Task: estimate the r2SCAN result for a (1 0 1) slab of nickel thallium sulfide Ni2TlS2 (space group I4/mmm) (7.1 Å slab).
Answer: near-Fermi-level density of states (DOS, window half-width ≈ 0.2 eV) 0.828 states/eV per atom

Q: What does PBE+D3(BJ) give for the vanadium hafnium tantalum selenide VHfTaSe6 (space group R3)?
A: The near-Fermi-level density of states (DOS, window half-width ≈ 0.2 eV) is 0.464 states/eV per atom, the spin polarization near E_F is 42.33 % and the largest atomic spin magnetic moment is 1.439 Bohr magnetons.

Task: estimate the LDA result for the (110) surface of W (space group Im-3m) (6.8 Å film).
Answer: near-Fermi-level density of states (DOS, window half-width ≈ 0.2 eV) 0.937 states/eV per atom

Q: What does PBEsol give for a (0 1 0) slab of Ti-Ta-Al compound TiTaAl4 (space group Amm2) (3.9 Å slab)?
A: The near-Fermi-level density of states (DOS, window half-width ≈ 0.2 eV) is 0.714 states/eV per atom.

Task: estimate the PBE result for a (11-20)-oriented Al2CS surface (space group R3m) (5.1 Å slab).
Answer: near-Fermi-level density of states (DOS, window half-width ≈ 0.2 eV) 0.237 states/eV per atom

Q: What does LDA give for a (001) film of AlCu (about 13 Å thick (on the ordered crystal's own axes), with Au for the outermost Cu)?
A: The near-Fermi-level density of states (DOS, window half-width ≈ 0.2 eV) is 0.304 states/eV per atom.

Q: What does PBE give for a (11-20) slab of Co-Pd compound Co2Pd (space group P-3m1) (3.8 Å slab)?
A: The near-Fermi-level density of states (DOS, window half-width ≈ 0.2 eV) is 1.040 states/eV per atom, the spin polarization near E_F is -67.76 % and the largest atomic spin magnetic moment is 1.948 Bohr magnetons.

Task: estimate the PBEsol result for the zirconium titanium nitride ZrTi2N3 (space group P-3m1).
Answer: near-Fermi-level density of states (DOS, window half-width ≈ 0.2 eV) 0.370 states/eV per atom